{"formula": "amorphous Y2Zr2O7 on 4H-SiC", "xc": "r²SCAN", "remark": "a learned potential made the glass", "insulator density [g/cm³]": 5.109, "insulator's optical permittivity": 4.062}
{"formula": "a-B₀.₈Si₀.₂O₀.₆₄N₀.₆₄/gallium arsenide", "xc": "r²SCAN", "remark": "a learned potential made the glass; this method failed its lab check", "insulator density [g/cm³]": 1.839, "insulator's optical permittivity": 2.563}
{"formula": "a-Ti₀.₆Sc₀.₄O₁.₈/indium arsenide", "xc": "r²SCAN", "remark": "a learned potential made the glass; this method failed its lab check", "insulator density [g/cm³]": 3.397, "insulator's optical permittivity": 4.338}
{"formula": "a-Hf₀.₈Al₀.₂O₁.₉/gallium antimonide", "xc": "r²SCAN", "remark": "a learned potential made the glass; this method failed its lab check", "insulator density [g/cm³]": 7.823, "insulator's optical permittivity": 3.777}
{"formula": "a-Ge₀.₉Si₀.₁O₂/germanium", "xc": "r²SCAN", "remark": "a learned potential made the glass; this method failed its lab check", "insulator density [g/cm³]": 3.483, "insulator's optical permittivity": 2.513}
{"formula": "a-Zr₀.₉Ta₀.₁O₂.₀₅/gallium nitride", "xc": "r²SCAN", "remark": "a learned potential made the glass", "insulator density [g/cm³]": 5.495, "insulator's optical permittivity": 4.392}
{"formula": "a-Pr₀.₇Ta₀.₃O₁.₈/gallium nitride", "xc": "r²SCAN", "remark": "a learned potential made the glass", "insulator density [g/cm³]": 6.797, "insulator's optical permittivity": 3.998}
{"formula": "a-Hf₀.₉Zn₀.₁O₁.₁₆N₀.₅/4H-SiC", "xc": "r²SCAN", "remark": "a learned potential made the glass", "insulator density [g/cm³]": 9.276, "insulator's optical permittivity": 5.046}
{"formula": "amorphous Hf0.8Si0.2O1.45N0.36 on 4H-SiC", "xc": "r²SCAN", "remark": "a learned potential made the glass", "insulator density [g/cm³]": 7.670, "insulator's optical permittivity": 4.077}
{"formula": "a-Ta₀.₉Hf₀.₁O₂.₄₅/monolayer molybdenum disulfide", "xc": "r²SCAN", "remark": "a learned potential made the glass; this method failed its lab check", "insulator density [g/cm³]": 7.038, "insulator's optical permittivity": 3.941}
{"formula": "a-Zr₀.₈Si₀.₂O₁.₇₁N₀.₁₉/4H-SiC", "xc": "r²SCAN", "remark": "a learned potential made the glass", "insulator density [g/cm³]": 4.679, "insulator's optical permittivity": 4.270}
{"formula": "a-Al₀.₆Sm₀.₄O₁.₅/gallium nitride", "xc": "r²SCAN", "remark": "a learned potential made the glass", "insulator density [g/cm³]": 4.942, "insulator's optical permittivity": 3.218}